fergusonite LuNbO4 in C2/c; HSE06; theoretical energy band gap: 5.30 eV
Ca2Pd4SnGeSi2 in P4mm, 2 + 2 superlattice; rMS-RPBEl (remark: doubtful: it includes the strain energy of another functional's geometry); ΔHf: -0.74 eV atom⁻¹
monoclinic MnRuAs4 in P2/m; MS-PBEl; DOS near EF (about ±0.4 eV): 0.300 states/eV per atom; spin polarisation of the electronic states near the Fermi level: -45.75 %; maximum spin magnetic moment on a single atom: 2.485 μB
orthorhombic ordered YSi1.5Ge1.5 in Amm2, superlattice with a 1 + 1 repeat; HSE06; V/N: 19.6 Å³ per atom
orthorhombic La2TeSO2 in Aem2, superlattice with a 2 + 2 repeat; r²SCAN; ΔHf: -2.80 eV atom⁻¹
tetragonal HfFeIr2Co2Al2 in P-4m2; PBEsol+DMFT; theoretical energy band gap: 0.00 eV
cubic ordered Mo3Mg0.5Cd0.5 in Pm-3, superlattice with a 1 + 1 repeat; BLYP (remark: doubtful: it includes the strain energy of another functional's geometry); ΔHf: 0.29 eV atom⁻¹
L12 CrPt3 in Pm-3m; WC (remark: doubtful: it includes the strain energy of another functional's geometry); ΔHf: -0.26 eV atom⁻¹
rhombohedral AlSbGa2Se4Te2 in R3m, superlattice with a 2 + 2 repeat; HSE06+D3 (remark: doubtful); theoretical energy band gap: 0.44 eV
YBiIn2O6 in P-3m1, 1 + 1 superlattice; HSE06; theoretical energy band gap: 2.34 eV
triclinic SrCaAgMg in P-1, superlattice with a 2 + 2 repeat; r²SCAN; V/N: 32.7 Å³ per atom
monoclinic LaCN2Br in P21/m; r²SCAN; mass density: 5.057 g cm⁻³; average nearest-neighbor distance: 1.886 Å; a-axis length: 5.397 Å; b: 4.082 Å; length of lattice vector c: 7.831 Å; angle β between the conventional lattice vectors a and c: 99.86 °
ScTiGe in P4/nmm; PET-OMat-S (machine-learned potential); Voigt–Reuss–Hill shear modulus: 53.32 GPa; isotropic Young's modulus in the Voigt–Reuss–Hill (VRH) scheme: 134.5 GPa; elastic stiffness coefficient c11: 145.7 GPa; elastic stiffness coefficient c12: 81.90 GPa; elastic stiffness coefficient c13: 47.84 GPa; elastic stiffness coefficient c33: 201.1 GPa
cubic Cu3FeSe4 in P-43m; GGA-PBEsol; V/N: 20.1 Å³ per atom
orthorhombic PdAgAuSe in Amm2, superlattice with a 1 + 1 repeat; LDA; theoretical energy band gap: 0.00 eV
tetragonal Mn2Fe4SnSi in P4/nmm, superlattice with a 2 + 2 repeat; GGA-PBEsol; ΔHf: -0.17 eV atom⁻¹